compound & space group & system & functional & remark & result \\
\hline
silicon (001)-2x1 passivated with chlorine except at the sites involved & - & reaction Si3H8(g) → Si2H5* + SiH3* (dissociative adsorption) at the two atoms of one dimer (bare Si and bare Si), cell area 2.36 nm² & HSE06-D3(BJ)//r2SCAN+rVV10 with a ωB97M-V cluster correction & r2SCAN+rVV10 missed its lab check on barriers & intrinsic activation energy (adsorbed state to transition state) 0.38 eV; transition-state energy relative to the separated reactants -0.47 eV; reverse barrier height 2.40 eV; overall ΔE‡ (greatest rise from any state to any that follows it) 0.38 eV \\
Cu(111) (one adatom) & - & reaction Cu* + Htfac(g) → Cu(tfac)(g) + 0.5 H2(g) (tfac = trifluoroacetylacetonate) at the added Cu atom (originally bonded to 3 Cu), 1.37 nm² supercell & RPBE//r2SCAN+rVV10 & not checked against measurements & overall reaction energy, normalised to the number of atoms removed 1.16 eV \\
one Ag atom on suspended graphene bearing a triple-vacancy defect & - & - & rev-vdW-DF2 on r2SCAN+rVV10 geometries & not checked against measurements; a trap on the path costs more to leave; leaving the opening costs more & permeation barrier across the sheet, referenced to the landing site 0.04 eV \\
amorphous indium gallium zinc oxide with an atomic ratio of In:Ga:Zn = 4:2:3 & - & O atom (bonded to 3 In and 1 Zn at 2.07 to 2.20 Å), quenched structure 1, no defects & DFT-r2SCAN & such values missed their lab check; a learned potential made the glass & nuclear quadrupole coupling constant C_Q of ¹⁷O -1.84 MHz; EFG tensor asymmetry 0.28 \\
gas-phase dissociation InMe(NMe3) → InMe + NMe3 & - & - & CCSD(T)//ωB97X-D3(BJ) & not checked against measurements & bond cleavage energy at 0 K 0.51 eV \\
NH₃ overlayer on NiSi(010) (mixed Ni/Si termination, b < a < c) & - & supercell area of 1.16 nm² & harmonic free energies on optB88-vdW//rev-vdW-DF2 & not checked against measurements; rough, and ignores reactions & thermodynamic equilibrium coverage (T = 200 °C, p = 10 Pa NH₃) 0.0 per nm²; thermodynamic equilibrium coverage (T = 300 °C, p = 10 Pa NH₃) 0.0 per nm²; thermodynamic equilibrium coverage (T = 400 °C, p = 10 Pa NH₃) 0.0 per nm² \\
SiO₂ & #152 & trigonal α-quartz lattice, (01-11)[2-1-10] shear loading, other strains unconstrained & RPBE & the indices depend on the axes' setting, which may be turned 180° about c from the usual one & true shear stress τ at γ = 33.2% 13.8 GPa; true shear stress τ at γ = 35% 13.5 GPa \\
structurally reorganized variant of NH₂- and NH-bearing amorphous Si₃N₄ & - & one impact of a neutral 25 eV Ar atom, incident along the normal, on a line that passes 1.32 Å from N 3.1 Å below the top and 1.86 Å from N 2.8 Å below the top, slab at 0 K, depths below the host's highest atom, negative above it & r2SCAN molecular dynamics & one trajectory, not a mean; a learned potential made the glass & kinetic energy of the projectile at t = 35.3 fs 5.04 eV; kinetic energy of the projectile at t = 53.1 fs 2.76 eV; kinetic energy of the projectile at t = 82.7 fs 3.85 eV; kinetic energy of the projectile at t = 112.5 fs 3.45 eV; kinetic energy of the projectile at t = 143.8 fs 3.39 eV; kinetic energy of the projectile at t = 175 fs 3.49 eV \\
low-density a-InGaZnO₄ model with ρ = 5.24 g·cm⁻³ & - & In atom (bonded to 5 O; 3.78 Å from the defect) at interstitial H (charge -1; as a hydroxyl; nearest metals Zn at 2.3 Å, Zn at 2.6 Å, In at 2.9 Å, In at 3.0 Å and In at 3.3 Å) & DFT-r2SCAN & such values missed their lab check, which had only other elements; a learned potential made the glass; metals trap two of the electrons, and in HSE06 such forms are almost never as stable as charge +1 & C_Q(¹¹⁵In) -346 MHz; EFG tensor asymmetry 0.63 \\
gas-phase ligand exchange Ti(N(CH3)2)4 + AlH3 → TiH(N(CH3)2)3 + AlH2(N(CH3)2) & - & - & collision-limit rate theory on PW6B95-D3(BJ)//ωB97X-D3(BJ) & not checked against measurements; no saddle was found, and the real rate may be far lower; the pair may be trapped as a complex & log10 of an upper limit on the rate constant (cm³ molecule⁻¹ s⁻¹) at 100 °C in the high-pressure limit -9.4; log10 of an upper limit on the rate constant (cm³ molecule⁻¹ s⁻¹) at 200 °C in the high-pressure limit -9.3; log10 of an upper limit on the rate constant (cm³ molecule⁻¹ s⁻¹) at 300 °C in the high-pressure limit -9.3; log10 of an upper limit on the rate constant (cm³ molecule⁻¹ s⁻¹) at 400 °C in the high-pressure limit -9.3 \\
dissociative electron attachment to gas-phase GeBrI₃ yielding GeBrI₂⁻ + I & - & - & CCSD(T)//ωB97X-D3(BJ) & not checked against measurements & thermodynamic threshold (T = 0 K) -1.49 eV \\
gas-phase dissociation AlCpMe2⁻ (rearranged) → AlCpMe + CH3⁻ & - & - & ωB97M-V//ωB97X-D3(BJ) & not checked against measurements; the ion is at best metastable & D(0 K) 3.18 eV \\
breaking of the Zr-O bond in a cluster model of ZrO₂, Zr(OH)₃-OZr(OH)₃, on reaction with NH₃ in the aqueous phase & - & 3 added explicit waters, c(etchant) = 1 mol/L, via initial addition of the new group to the metal & LC-ωPBE-D3(BJ)/SMD//B3LYP-D4 & this method missed its lab check; includes the metal's uptake of water; the metal may hold too few waters; forms with a further bridge, which can be much lower, were left out & G_rel of the reactant complex (RC) at 25 °C, with the infinitely separated reactants set to zero -56.5 kJ mol⁻¹; ΔG of TS1 for Zr-N bond formation at 25 °C with respect to the separate reactants -38.7 kJ mol⁻¹; ΔG of the intermediate vs. separated reactants (bond intact, new ligand other than H2O on the metal, 25 °C) -90.9 kJ mol⁻¹; Gibbs free energy change ΔG on going from the separated reactants to the second TS (Zr–O scission) at 25 °C -25.2 kJ mol⁻¹; Gibbs free energy of the product complex relative to the separated reactants at 25 °C -41.7 kJ mol⁻¹ \\
the aqueous cleavage of the Si-N bond of Si(NHSiH3)3-NH2 (a cluster model of silicon nitride) by water (helped by NH4⁺) & - & 3 further explicit waters, etchant at 1 mol/L, associative path & PBE0-D3(BJ)/SMD//B3LYP-D4 & this method missed its lab check; the vibrations don't confirm a saddle & Gibbs free energy of the first transition state (Si-O bond formation and H transfer) relative to the separated reactants at 25 °C 57.2 kJ mol⁻¹ \\
Ne–Ta pair (neutral atoms, isolated) & - & lowest-energy electronic solution found, classical scattering integral over the repulsive part of the pair potential, energy as E_CM & scalar-relativistic CCSD(T) & not checked against measurements & cross section for momentum transfer at an energy of 100 eV 3.27 Å²; cross section for momentum transfer at an energy of 300 eV 1.94 Å²; cross section for momentum transfer at an energy of 1000 eV 1.02 Å²; cross section for momentum transfer at an energy of 3000 eV 0.508 Å² \\
rutile (TiO₂) & - & point defect Cu_Ti, charge -1, spin 1, about D2h symmetry, nucleus: Ti with 6 O at 1.92 to 2.00 Å, 3.54 Å from the atom with the most spin, mean of 4 alike & DD-PBE0 on HSE06 geometries & not checked against measurements & ⁴⁷Ti quadrupolar coupling constant -19.5 MHz \\